Pt2Si (space group P-62m) / DFT-r2SCAN / share of sunlight that a flat surface absorbs 47 % / plasmonic quality −ε1/ε2 at 633 nm 0.00 / reflectance at 633 nm 55 % / transmittance of daylight through a film 10 nm thick 15 % / contrast of the reflectance between polarisations at 633 nm 1 points / mean ε2 of the transitions between bands from 800 to 2500 nm 13.7
Ba4Bi2O (space group I4/mmm) / DFT-HSE06 / formation energy -1.6 eV/atom
BC2MoTa2 (space group Cmcm) / DFT-PBEsol / spin polarisation of the current, negative for the minority spin 0.0 % / difference between the highest and the lowest plasma frequency 2.63 eV
HfOsSi (space group Pnma) / DFT-r2SCAN / formation energy -0.9 eV/atom
Hg3W7P2S12 (space group P-6) / DFT-HSE06 / formation energy -0.7 eV/atom
monoclinic NbTe2 (space group C2/m) / r²SCAN+rVV10 / formation energy -0.5 eV/atom
Cr2K2O7 (space group Cm) / DFT-HSE06 / computed band gap 4.0 eV
Br2Sr (space group Pca21) / r²SCAN, of the electrons alone, at long wavelengths / refractive index 1.750 / birefringence 0.004
AsO2S4Sb3 (space group P-1) / r²SCAN+D4 / volume 22 Å³/atom
K2P2S6 (space group Immm) / optB86b-vdW / computed band gap 1.5 eV
CdO4U (space group R-3m) / DFT-r2SCAN / formation energy -2.6 eV/atom
ordered K0.5Li0.5GaAs (space group P-6m2) / DFT-r2SCAN / net magnetic moment 0.0 μB/atom